At the r2SCAN level, CaPd5Au6 [Cmmm] shows a unscreened plasma energy of free electrons of 4.98 eV, a least unscreened plasma energy over polarisations of 4.18 eV, a plasmonic quality −ε1/ε2 at 633 nm of 0.25, a sunlight absorbed by an opaque piece of 39 %, a daylight through a 10 nm film of 30 % and a width of hyperbolic range of 0.00 eV.
At the r2SCAN level, orthorhombic calcium yttrium nickel germanide (CaYNi<sub>2</sub>Ge<sub>4</sub>) [Amm2] shows a unscreened plasma energy of free electrons of 4.77 eV, a least unscreened plasma energy over polarisations of 3.57 eV, a lowest plasmon of 15.91 eV, a sunlight absorbed by an opaque piece of 46 %, a daylight through a 10 nm film of 33 % and a width of hyperbolic range of 0.00 eV.